DFT results

PET-OMat-S (machine-learned potential) run on tetragonal Ti2NbPd in No. 123 finished: energy of formation = -0.3 eV/atom
DFT (PBEsol) run on monoclinic Rb4AuBr2Cl in No. 10 finished: energy of formation = -1.4 eV/atom
PET-OMat-S (machine-learned potential) run on triclinic Ga2Sc3InN6 in No. 1 finished: energy of formation = -0.9 eV/atom
r²SCAN+rVV10 run on tetragonal WPt5Zn4 in No. 123 finished: energy of formation = -0.5 eV/atom
r2SCAN meta-GGA run on TiHg in P4/mmm finished: energy of formation = -0.1 eV/atom
revTPSS run on monoclinic CrSb3Se6S2 in No. 12 (remark: doubtful: it includes the strain energy of another functional's geometry) finished: energy of formation = -0.3 eV/atom
HSE06 hybrid DFT run on orthorhombic ordered Sr0.5Ca0.5Ag2GeS4 in No. 16 finished: energy of formation = -0.8 eV/atom
r²SCAN+D3(BJ) run on hexagonal BaMo3Te3 in No. 176 finished: energy of formation = -0.7 eV/atom
HSE06+D3(BJ) run on monoclinic ZrTi2SnSe8 in No. 12, two-dimensional crystal, 1 ML (remark: doubtful: it includes the strain energy of another functional's geometry) finished: energy of formation = -0.9 eV/atom
r²SCAN+rVV10 run on monoclinic Hf2ZrV2Se10 in No. 12 (remark: doubtful: it includes the strain energy of another functional's geometry) finished: energy of formation = -1.2 eV/atom
DFT-LDA run on β-Mn-type Mo3Al2C (remark: doubtful: it includes the strain energy of another functional's geometry) finished: energy of formation = -0.2 eV/atom
MACE-MPA-0 (machine-learned potential) run on trigonal Pd2PTe3 in No. 164 finished: energy of formation = -0.2 eV/atom
PET-OMat-S (machine-learned potential) run on Sc2Cu2Sn in Cmmm finished: energy of formation = -0.4 eV/atom
SevenNet-0 (machine-learned potential) run on rhombohedral V3Cr3Pd2 in No. 155 finished: energy of formation = -0.1 eV/atom
r2SCAN meta-GGA run on ZrRuIrAl in F-43m finished: energy of formation = -1.0 eV/atom
DFT-LDA run on orthorhombic MgSn2O5 in No. 36 (remark: doubtful: it includes the strain energy of another functional's geometry) finished: energy of formation = -2.2 eV/atom
GAM run on monoclinic InGaAl4Sb2As4 in No. 8 finished: energy of formation = 0.1 eV/atom
r2SCAN meta-GGA run on rhombohedral MgMnIn4Se8 in No. 160 (remark: doubtful: it includes the strain energy of another functional's geometry) finished: energy of formation = -0.8 eV/atom
TM run on trigonal SrBiAsS6 in No. 149 finished: energy of formation = -0.4 eV/atom
r²SCAN+rVV10 run on monoclinic Zr4SnSe10 in No. 12, two-dimensional crystal, 1 ML (remark: doubtful: it includes the strain energy of another functional's geometry) finished: energy of formation = -1.3 eV/atom
vdW-DF3-opt2 run on monoclinic CaY3Bi4 in No. 13 (remark: doubtful: it includes the strain energy of another functional's geometry) finished: energy of formation = -0.9 eV/atom
DFT (PBEsol) run on orthorhombic ordered Na0.5Li0.5Ag2Cl3 in No. 65 finished: energy of formation = -0.9 eV/atom
r2SCAN meta-GGA run on hexagonal La3ZnAl3Si2 in No. 189 finished: energy of formation = -0.6 eV/atom
PET-OMAD-S (machine-learned potential) run on CsNaZnS2 in C2/c finished: energy of formation = -1.1 eV/atom